{"formula": "Sr4InP", "sg": "#15", "xc": "r2SCAN", "EFG tensor eigenvalue V_zz for In [×10²¹ V/m²]": 9.70, "η_Q(In)": 0.44, "In quadrupolar coupling constant C_Q (absolute value) [MHz]": 181, "highest nuclear quadrupole resonance frequency of indium [MHz]": 29.7, "EFG tensor eigenvalue V_zz for P [×10²¹ V/m²]": -3.41, "η_Q(P)": 0.82}
{"formula": "La2Pd3Zn4Sn", "sg": "#115", "xc": "r2SCAN", "optical reflectivity R at 450 nm [%]": 50, "optical reflectivity R at 550 nm [%]": 57, "optical reflectivity R at 633 nm [%]": 59, "optical reflectivity R at 650 nm [%]": 60}
{"formula": "Cs3TmBi2S6", "sg": "#12", "xc": "r²SCAN+rVV10", "EFG tensor eigenvalue V_zz for Bi [×10²¹ V/m²]": -1.00, "η_Q(Bi)": 0.21, "Bi quadrupolar coupling constant C_Q (absolute value) [MHz]": 10.2, "highest nuclear quadrupole resonance frequency of bismuth [MHz]": 1.69}
{"formula": "LiPuO4", "sg": "P21/c", "xc": "r2SCAN", "volume [A^3/atom]": 13}
{"formula": "RbLi2Be2F7", "sg": "#14", "xc": "r2SCAN", "hole effective mass along b [m_e]": 8.0, "hole effective mass along c [m_e]": 14}
{"formula": "UCo3B2", "sg": "#191", "xc": "r2SCAN", "C_abs/V of a small sphere in water (400–700 nm) [μm²/μm³]": 11, "C_abs/V of a small sphere in water (700–1350 nm) [μm²/μm³]": 3.3}
{"formula": "LaScCu3", "sg": "#63", "xc": "r2SCAN", "mean atoms-in-molecules (AIM) basin volume for La [Å^3]": 21.9, "mean atoms-in-molecules (AIM) basin volume for Sc [Å^3]": 13.0, "mean atoms-in-molecules (AIM) basin volume for Cu [Å^3]": 20.7}
{"formula": "Ba5O4", "sg": "#87", "xc": "r²SCAN+rVV10", "unscreened intraband plasma energy [eV]": 2.93, "smallest principal Drude plasma energy ħω_p [eV]": 2.15, "lowest-energy plasmon [eV]": 2.14, "width of the transparency window above the plasmon [eV]": 2.05, "solar-weighted absorptance of an optically thick sample [%]": 69, "daylight transmission at 10 nm thickness [%]": 90}
{"formula": "LiIn2GaI4", "sg": "#10", "xc": "r²SCAN+rVV10", "electron effective mass at 4° from [101] [m_e]": 0.25, "electron effective mass along the b axis [m_e]": 0.32, "electron effective mass at 7° from [10−1] [m_e]": 0.46}
{"formula": "Cs3(HPO4)(H2PO4)", "sg": "#8", "xc": "r2SCAN", "electron effective mass m_n* (density of states) [m_e]": 0.46, "effective density of states at the conduction band edge at room temperature [cm⁻³]": 7.8e+18, "CB1–CB2 separation [eV]": 1.20, "effective hole mass [m_e]": 26, "hole DOS mass m_dh [m_e]": 15, "N_V (300 K) [cm⁻³]": 1.5e+21}
{"formula": "Y2Nb2C3", "sg": "#12", "xc": "r2SCAN", "resistivity–mean free path product along the worst axis [×10⁻¹⁶ Ω m²]": 45.3}
{"formula": "CaYCuSi3", "sg": "#69", "xc": "r2SCAN", "heat of formation [eV/atom]": -0.7}
{"formula": "Ca2FeO4", "sg": "#139", "xc": "r²SCAN+U", "unscreened intraband plasma energy [eV]": 2.57, "smallest principal Drude plasma energy ħω_p [eV]": 0.83, "lowest-energy plasmon [eV]": 1.56, "width of the transparency window above the plasmon [eV]": 0.00, "solar-weighted absorptance of an optically thick sample [%]": 71, "daylight transmission at 10 nm thickness [%]": 81}
{"formula": "NiPt15Zn4", "sg": "P4/mmm", "xc": "r2SCAN", "unsigned on-site spin magnetic moment (Ni, w/ SOC) [μ_B]": 0.94}
{"formula": "MgSiF6", "sg": "#163", "xc": "HSE06", "theoretical minimum direct band gap [eV]": 10.36, "theoretical electronic band gap E_g with SOC included [eV]": 10.33}
{"formula": "ordered Hf0.5Ti0.5W2", "sg": "#216", "xc": "r2SCAN", "Fermi-level DOS including spin-orbit effects [per eV per atom]": 0.39, "cohesive energy per atom with spin-orbit coupling (SOC) [eV/atom]": 6.89}